First-principles data

With r2SCAN, we obtain for Sr2Zn2TiN4 in P21/c, monoclinic a calculated VBM–CBM gap of 1.59 eV. Calculations on Mn2O(PO4) in P21/c, monoclinic with r2SCAN+U yield a net magnetic moment μ of 0.50 μB per atom. With r2SCAN, we obtain for V3In in Pm-3n, cubic a V/N of 16.0 Å3/atom. Calculations on TaMn2C2 in R-3m with PBEsol yield an incompressibility of 225 GPa.